Computed values

When R-3m SrNiF6(11-20) on P63/mmc MoSe2(0001) is calculated with r2SCAN+rVV10, the W$_{sep}$ is 0.38 J m⁻², the shortest film–substrate distance is 2.87 angstrom and the interface dipole potential is 2.25 eV.